Computed values

At the DFT (PBEsol) level, the InGa2P2As (010) surface [Cm] (6.0 Å film) shows a CBM depth below vacuum of 4.84 eV. At the PET-OMat-S (machine-learned potential) level, Zn3SSeTe [P3m1] shows a volume of 24.4 A^3/atom. At the DFT (PBEsol) level, a 2D sheet of VS2 [P63/mmc] (4 layers) shows a net spin moment of 0.19 μ_B/atom. At the DFT (PBE) level, PdNiSi2 [P21] (remark: doubtful: it includes the strain energy of another functional's geometry) shows a formation energy of -0.32 eV/atom. According to DFT (PBE), gallium-site germanium (site 2 of 5) in Ga5P4As [Cm] (1 in 15) (remark: doubtful: it includes the strain energy of another functional's geometry) has a substitution energy of 1.61 eV. At the DFT (PBE) level, the Zr3RuW2Si3 (010) surface [Amm2] (12.2 Å film) shows a surface energy σ of 2.60 J/m2. At the PBE+D3(BJ) level, a 2D sheet of HfZrSe3Te [Pm] (2 layers) shows an average nearest-neighbour interatomic distance of 2.703 Å, a geometric thickness (center to center of the outermost atoms) of 9.764 Å and an average interlayer spacing of 6.290 Å. At the rSCAN level, a neutral tin-on-silicon antisite (site 3 of 3) in SnSiC2 [P3m1] (36-atom cell, from the pure elements) (remark: doubtful: it includes the strain energy of another functional's geometry) shows a defect formation enthalpy ΔHf of 1.41 eV. At the DFT (r2SCAN) level, a neutral fluorine vacancy defect in Li4NF [I41/a] (24-atom cell, from the pure elements) (remark: doubtful: it includes the strain energy of another functional's geometry) shows a defect formation enthalpy ΔHf of 6.65 eV. According to EAM (force field), W2Mo [Fmmm] has a volume of 15.8 A^3/atom. According to r2SCAN+SOC, oxygen-site nitrogen (6-fold site) in La2CuO4 [Cmce] (12.5% N) has a DOS within ~0.4 eV of EF of 0.225 states/eV per atom. According to DFT (PBEsol), Ag substituting for Hg (site 1 of 2) in CdHg2Se3 [P3m1] (1 in 8) has a lattice constant a of 4.310 Å, a c lattice constant of 10.58 Å, a mean dopant-site bond length (CN = 4) of 2.575 Å and a relative change in volume per atom of -1.377 %. At the DFT (PBEsol) level, ruthenium-site platinum in ThRu2 [I41/amd] (under +1% of biaxial strain in the (001) plane, 1 in 16) shows a c lattice constant of 7.458 Å, a mean dopant-site bond length (CN = 6) of 2.717 Å and a relative change in volume per atom of 0.311 %. According to MACE-MPA-0 (machine-learned potential), AlGaNP [Pmn21] has a volume of 15.6 A^3/atom. According to DFT (PBEsol), SnSi5GeC5 [Pm] (remark: doubtful: it includes the strain energy of another functional's geometry) has a formation energy of 0.21 eV/atom. According to DFT (r2SCAN), δ′-NbN [P63/mmc] has a lattice constant a of 2.969 Å, a c lattice constant of 5.582 Å, a theoretical density of 8.332 g/cm^3, an average nearest-neighbour interatomic distance of 2.210 Å and a minimum distance between any two atoms of 2.210 Å. In the lab, it shows a = 2.968, c = 5.548 Å (hexagonal). In the lab, NbN (phase not stated) shows a density of 8.4 g/cm³ (298 K).